La6As5Te (C2/m, no. 12); r2SCAN+rVV10; La 5d orbital occupancy per atom 1.9; La 4f orbital occupancy per atom 0.2; normalized first moment of the occupied La 4f projected density of states about E_F -1.99 eV; As 4s orbital occupancy per atom 1.5; normalized first moment of the occupied As 4s projected density of states about E_F -10.24 eV; As 4p orbital occupancy per atom 3.8
Ga8Zn3Y3 (Immm, no. 71); r2SCAN meta-GGA; Ga 4p orbital occupancy per atom 2.4; normalized first moment of the occupied Ga 4p projected density of states about E_F -3.83 eV
Ag3TeS (R-3); r2SCAN meta-GGA; S 3p orbital occupancy per atom 4.5; normalized first moment of the occupied S 3p projected density of states about E_F -3.62 eV
C16H28N2NiO8 (P-1); r2SCAN+rVV10; C 2p orbital occupancy per atom 2.7; centre of gravity of the occupied C 2p states with respect to the top of the valence band -6.29 eV; O 2p orbital occupancy per atom 4.6; centre of gravity of the occupied O 2p states with respect to the top of the valence band -4.28 eV
ZnNi8Si2 (Immm, no. 71); r2SCAN meta-GGA; Ni 3d orbital occupancy per atom 8.9; normalized first moment of the occupied Ni 3d projected density of states about E_F -1.92 eV; Zn 3d orbital occupancy per atom 9.9; normalized first moment of the occupied Zn 3d projected density of states about E_F -7.30 eV; Si 3p orbital occupancy per atom 3.2; normalized first moment of the occupied Si 3p projected density of states about E_F -4.75 eV
Fe5NbTi2B2 (P4/mbm, no. 127); r2SCAN meta-GGA; B 2p orbital occupancy per atom 2.7; normalized first moment of the occupied B 2p projected density of states about E_F -3.99 eV
Fe2SrTlCl8 (C2/m, no. 12); r2SCAN+U+rVV10; Tl 6s orbital occupancy per atom 2.0; normalized first moment of the occupied Tl 6s projected density of states about E_F -3.97 eV; Tl 6p orbital occupancy per atom 0.7; Fe 3d orbital occupancy per atom 6.0; normalized first moment of the occupied Fe 3d projected density of states about E_F -5.63 eV; Cl 3p orbital occupancy per atom 5.6
AlCuAsO (P4/nmm, no. 129); r2SCAN meta-GGA; As 4p orbital occupancy per atom 3.8; normalized first moment of the occupied As 4p projected density of states about E_F -3.18 eV; O 2p orbital occupancy per atom 5.1; normalized first moment of the occupied O 2p projected density of states about E_F -6.82 eV
V6Ge2P (P-62m, no. 189); r2SCAN meta-GGA; P 3p orbital occupancy per atom 3.7; normalized first moment of the occupied P 3p projected density of states about E_F -5.12 eV
CuFe3Ti4 (P4/mmm, no. 123); r2SCAN meta-GGA; Ti 3d orbital occupancy per atom 2.9; normalized first moment of the occupied Ti 3d projected density of states about E_F -2.01 eV; Fe 3d orbital occupancy per atom 6.9; normalized first moment of the occupied Fe 3d projected density of states about E_F -1.92 eV; Cu 3d orbital occupancy per atom 9.6; normalized first moment of the occupied Cu 3d projected density of states about E_F -3.50 eV
VNiRbO4 (R-3, no. 148); r2SCAN+U; O 2p orbital occupancy per atom 5.0; centre of gravity of the occupied O 2p states with respect to the top of the valence band -2.43 eV
Ca2Cu3AgGa4 (P-4m2); r2SCAN meta-GGA; Cu 3d orbital occupancy per atom 9.7; normalized first moment of the occupied Cu 3d projected density of states about E_F -3.29 eV; Ag 4d orbital occupancy per atom 9.7; normalized first moment of the occupied Ag 4d projected density of states about E_F -5.46 eV; Ga 4s orbital occupancy per atom 1.4; normalized first moment of the occupied Ga 4s projected density of states about E_F -6.35 eV
Ag2Sr3Si4 (C2/m, no. 12); r2SCAN meta-GGA; Ag 4d orbital occupancy per atom 9.8; normalized first moment of the occupied Ag 4d projected density of states about E_F -5.39 eV; Si 3p orbital occupancy per atom 3.5; normalized first moment of the occupied Si 3p projected density of states about E_F -2.53 eV
MgAu5Zn4 (P4/mmm); r2SCAN meta-GGA; Au 5d orbital occupancy per atom 9.8; normalized first moment of the occupied Au 5d projected density of states about E_F -5.13 eV; Zn 3d orbital occupancy per atom 10; normalized first moment of the occupied Zn 3d projected density of states about E_F -7.92 eV
C14H8ClCuN4 (P2/c, no. 13); r2SCAN+rVV10; Cu 3d orbital occupancy per atom 9.7; centre of gravity of the occupied Cu 3d states with respect to the top of the valence band -1.21 eV; C 2p orbital occupancy per atom 2.4; centre of gravity of the occupied C 2p states with respect to the top of the valence band -6.75 eV; N 2p orbital occupancy per atom 3.3; centre of gravity of the occupied N 2p states with respect to the top of the valence band -5.81 eV
Ru2La3Ge7 (Cmmm, no. 65); r2SCAN meta-GGA; Ge 4s orbital occupancy per atom 1.4; normalized first moment of the occupied Ge 4s projected density of states about E_F -8.45 eV; Ge 4p orbital occupancy per atom 2.6; normalized first moment of the occupied Ge 4p projected density of states about E_F -2.78 eV
CuYbRaS3 (Cmcm, no. 63); r2SCAN meta-GGA; Yb 5d orbital occupancy per atom 2.1; Yb 4f orbital occupancy per atom 13.3; normalized first moment of the occupied Yb 4f projected density of states about E_F -1.43 eV; Cu 3d orbital occupancy per atom 9.7; normalized first moment of the occupied Cu 3d projected density of states about E_F -1.90 eV; S 3p orbital occupancy per atom 5.0
Pb2V2O11Se2 (P-1, no. 2); r2SCAN meta-GGA; Se 4p orbital occupancy per atom 2.1; centre of gravity of the occupied Se 4p states with respect to the top of the valence band -4.82 eV; O 2p orbital occupancy per atom 4.8; centre of gravity of the occupied O 2p states with respect to the top of the valence band -2.67 eV
Au2Ag9La3 (Immm, no. 71); r2SCAN meta-GGA; La 5d orbital occupancy per atom 2.2; normalized first moment of the occupied La 5d projected density of states about E_F -2.42 eV; La 4f orbital occupancy per atom 0.2; normalized first moment of the occupied La 4f projected density of states about E_F -2.19 eV; Ag 4d orbital occupancy per atom 9.8; normalized first moment of the occupied Ag 4d projected density of states about E_F -5.01 eV
GaIr4La2Sb3 (P-4m2, no. 115); r2SCAN meta-GGA; La 5d orbital occupancy per atom 2.2; normalized first moment of the occupied La 5d projected density of states about E_F -2.75 eV; La 4f orbital occupancy per atom 0.2; normalized first moment of the occupied La 4f projected density of states about E_F -1.97 eV; Ir 5d orbital occupancy per atom 8.2; normalized first moment of the occupied Ir 5d projected density of states about E_F -2.98 eV
SnIr2LaP (P4/nmm, no. 129); r2SCAN meta-GGA; La 5d orbital occupancy per atom 2.2; normalized first moment of the occupied La 5d projected density of states about E_F -2.86 eV; La 4f orbital occupancy per atom 0.2; normalized first moment of the occupied La 4f projected density of states about E_F -1.93 eV; Ir 5d orbital occupancy per atom 8.1; normalized first moment of the occupied Ir 5d projected density of states about E_F -2.84 eV
Cu3MgFe4O12 (Im-3); r2SCAN+U; Cu 3d orbital occupancy per atom 9.1; normalized first moment of the occupied Cu 3d projected density of states about E_F -4.35 eV; Fe 3d orbital occupancy per atom 5.6; normalized first moment of the occupied Fe 3d projected density of states about E_F -6.01 eV; O 2p orbital occupancy per atom 5.1; normalized first moment of the occupied O 2p projected density of states about E_F -3.38 eV
EuIr2Ge2 (I4/mmm); r2SCAN meta-GGA; Eu 5d orbital occupancy per atom 1.8; normalized first moment of the occupied Eu 5d projected density of states about E_F -3.88 eV; Eu 4f orbital occupancy per atom 6.8; normalized first moment of the occupied Eu 4f projected density of states about E_F -0.42 eV; Ir 5d orbital occupancy per atom 8.1; normalized first moment of the occupied Ir 5d projected density of states about E_F -3.31 eV
K2TiP2 (Ibam); r2SCAN+rVV10; K 3p orbital occupancy per atom 6.0; centre of gravity of the occupied K 3p states with respect to the top of the valence band -14.47 eV; Ti 3d orbital occupancy per atom 2.7; centre of gravity of the occupied Ti 3d states with respect to the top of the valence band -1.93 eV; P 3p orbital occupancy per atom 4.3; centre of gravity of the occupied P 3p states with respect to the top of the valence band -1.83 eV
Zr3Cu4Ga4 (Immm); r2SCAN meta-GGA; Zr 4d orbital occupancy per atom 3.0; normalized first moment of the occupied Zr 4d projected density of states about E_F -1.92 eV; Cu 3d orbital occupancy per atom 9.7; normalized first moment of the occupied Cu 3d projected density of states about E_F -3.30 eV; Ga 4s orbital occupancy per atom 1.2; normalized first moment of the occupied Ga 4s projected density of states about E_F -6.83 eV
LaCN2F (Cmcm, no. 63); r2SCAN meta-GGA; N 2p orbital occupancy per atom 3.8; centre of gravity of the occupied N 2p states with respect to the top of the valence band -3.28 eV; F 2p orbital occupancy per atom 5.6; centre of gravity of the occupied F 2p states with respect to the top of the valence band -3.79 eV
AuLaAs (P3m1, no. 156); r2SCAN meta-GGA; La 5d orbital occupancy per atom 2.1; normalized first moment of the occupied La 5d projected density of states about E_F -2.86 eV; La 4f orbital occupancy per atom 0.2; normalized first moment of the occupied La 4f projected density of states about E_F -2.41 eV; Au 5d orbital occupancy per atom 9.5; normalized first moment of the occupied Au 5d projected density of states about E_F -5.51 eV
Tl3LiO2 (C2/m, no. 12); r2SCAN+rVV10; Tl 6s orbital occupancy per atom 1.5; centre of gravity of the occupied Tl 6s states with respect to the top of the valence band -4.13 eV; Tl 6p orbital occupancy per atom 1.0; centre of gravity of the occupied Tl 6p states with respect to the top of the valence band -2.93 eV; O 2p orbital occupancy per atom 5.0; centre of gravity of the occupied O 2p states with respect to the top of the valence band -2.11 eV
ZnHg2F8 (P-1, no. 2); r2SCAN+rVV10; Hg 5d orbital occupancy per atom 9.5; centre of gravity of the occupied Hg 5d states with respect to the top of the valence band -4.98 eV; Zn 3d orbital occupancy per atom 9.9; centre of gravity of the occupied Zn 3d states with respect to the top of the valence band -3.68 eV; F 2p orbital occupancy per atom 5.6; centre of gravity of the occupied F 2p states with respect to the top of the valence band -2.70 eV
Ba4In3Si (Pmm2); r2SCAN meta-GGA; Si 3p orbital occupancy per atom 3.7; normalized first moment of the occupied Si 3p projected density of states about E_F -1.40 eV
V2ZrSr3O9 (C2, no. 5); r2SCAN+U; Zr 4d orbital occupancy per atom 1.9; centre of gravity of the occupied Zr 4d states with respect to the top of the valence band -4.48 eV; V 3d orbital occupancy per atom 2.9; centre of gravity of the occupied V 3d states with respect to the top of the valence band -3.73 eV; O 2p orbital occupancy per atom 5.1; centre of gravity of the occupied O 2p states with respect to the top of the valence band -3.51 eV
C6H8Cl4N4Pd (P21/c, no. 14); r2SCAN+rVV10; Pd 4d orbital occupancy per atom 8.8; centre of gravity of the occupied Pd 4d states with respect to the top of the valence band -1.36 eV; C 2p orbital occupancy per atom 2.7; centre of gravity of the occupied C 2p states with respect to the top of the valence band -5.64 eV; N 2p orbital occupancy per atom 3.1; centre of gravity of the occupied N 2p states with respect to the top of the valence band -7.00 eV